DFT results

## Ni3Fe4 in R3m, rhombohedral, (11-20) facet, 6.2 Å film
r2SCAN meta-GGA results
work function: 4.0 eV

## Ru2MgGe2 in I4/mmm, tetragonal, (1 0 0) facet, 4.2 Å film
r2SCAN meta-GGA results
work function: 4.6 eV